Simulation summary

r2SCAN gives chalcopyrite AgGaTe2 an electron band mass of 0.08 m_0.